Si-terminated C54 TiSi2(010) with one adsorbed H atom per cell, cut with its top layer 0.72 Å above the next (Ti) layer, 163 Å² surface cell, with a the shortest axis and c the longest; r²SCAN + Boltzmann transport (remark: this method missed its lab check on pure metals; the bare face reconstructs in this cell); diffuseness 1 - p of electron scattering (share of drift momentum lost, 0 if specular): 0.539; added resistivity times thickness per surface of a thick film (averaged over current directions): 10.43 μΩ cm nm; added resistivity times thickness per surface of a thick film (current along [100]): 7.37 μΩ cm nm; added resistivity times thickness per surface of a thick film (current along [001]): 13.58 μΩ cm nm; diffuse-scattering cross-section per defect: 17.4 Å²; rise in resistivity times thickness over the clean surface's, scaled to one defect per nm²: 3.37 μΩ cm nm
single N-for-O substitution in an amorphous oxide with cation composition In:Ga:Zn = 5:1:6, O site originally coordinated by Ga (1.82 Å), Zn (1.85 Å) and In (2.06 Å), E$_{F}$ at the CBM, referenced to ½N$_{2}$ and ½O$_{2}$; DFT-HSE06 (remark: a learned potential made the glass; not checked against measurements, and a related check on crystals missed; a single hole may be bound too weakly; one site in one model); formation energy (charge 0): 4.47 eV
the reaction CH2C(O)CHC(O)CHO* + O* → CH2C(O)CHC(O)CO* + OH* on Cu(111); r²SCAN+rVV10//rev-vdW-DF2 (remark: not checked against measurements); reaction energy (each species adsorbed separately): 0.17 eV
Ti2AlN [P63/mmc], interstitial W; optB86b-vdW on r²SCAN geometries (remark: not checked against measurements; a lower, disordered structure isn't counted); solution energy (against bulk W): 3.71 eV
bare (110) face of tungsten, reaction [C3H9O3Si]* + Hf(NMe2)4 → NMe2* + [C3H9O3Si]Hf(NMe2)3* (Hf(NMe2)4 = tetrakis(dimethylamido)hafnium) at a full inhibitor layer of trimethoxy(phenyl)silane (bound by SiPh(OMe)3 → SiC9H13O3* + ½ H2; 1.3 per nm²), 1.48 nm² of surface per supercell; optB88-vdW//r²SCAN+rVV10 (remark: not checked against measurements; from a constrained structure, not a true saddle); transition-state energy (relative to the separated reactants): 0.16 eV; activation barrier (from the adsorbed state): 1.46 eV
Hf$_{0.5}$Zr$_{0.5}$O$_{2}$:Gd (12.5 cat%) in the monoclinic P21/c phase with compensating V_O on 3.12% of sites, in-plane lattice fixed to the polar phase's (001) plane at 0% biaxial strain, most stable orientation of this phase, one Hf$_{14}$Zr$_{14}$Gd$_{4}$O$_{62}$ special quasirandom structure; r²SCAN+rVV10; effective coordination number of Gd: 6.7; mean bond length of Gd: 2.309 Å; effective coordination number of Hf: 6.5; mean bond length of Hf: 2.117 Å; effective coordination number of Zr: 6.5; mean bond length of Zr: 2.135 Å
2,2,6,6-tetramethyl-3,5-heptanedione (enol) adsorbed on hydroxylated α-Al2O3(0001), with 15.3 bridging OH per nm², molecular adsorption, coverage 0.73 nm⁻²; r²SCAN+rVV10 (remark: not checked against measurements); adsorption energy (negative if bound): -1.01 eV
Ta in place of one Ru atom in the top plane of the Ru(0001) surface; rev-vdW-DF2 (remark: this method missed its lab check on pure metals); substitution energy (Ta taken from solid Ta, Ru returned to solid Ru): -0.98 eV; segregation energy (from the like site 4.2 Å deep, negative if this site is favored): -0.35 eV
gaseous F2, name: fluorine; B2GP-PLYP-D3(BJ)//ωB97X-D3(BJ); vertical ionization energy: 15.56 eV; adiabatic ionization energy: 15.50 eV
an isolated pair of neutral Si and Sr atoms, lowest electronic state found, spin-unrestricted; scalar-relativistic r²SCAN; expectation value of S² (1.8 Å apart): 0.00; expectation value of S² (2 Å apart): 0.00; expectation value of S² (2.2 Å apart): 2.01; expectation value of S² (2.4 Å apart): 2.56; expectation value of S² (2.6 Å apart): 2.58
amorphous oxide with a metal composition of In:Ga:Zn = 1:3:6, Zn atom (bonded to 4 O; 3.84 Å from the defect) at an O vacancy holding two H (charge 0; as two H on metals; the missing O was bonded to 1 Ga and 3 Zn; nearest metals Ga at 1.9 Å, Zn at 2.0 Å, Zn at 2.0 Å, Zn at 2.3 Å and Ga at 3.4 Å); DFT-r2SCAN (remark: not checked against measurements; a learned potential made the glass; with the core hole its sign may differ); initial-state Zn 1s binding-energy shift (relative to its element's mean in the defect-free film): -0.35 eV; initial-state Zn 1s binding-energy shift (relative to the same atom without the defect): -0.15 eV
HfZrO$_{4}$ (HZO) [Pc], $\mathrm{C_{O}}$-$\mathrm{Al_{Hf}}$ complex, ordered alloy, ground-state structure in each charge state; DFT-HSE06 (remark: the supercell may bias an open shell's anisotropy; a charge isn't stable at this strain; not checked against measurements); change in formation energy at +2% biaxial strain in the (001) plane (charge 0): -43 meV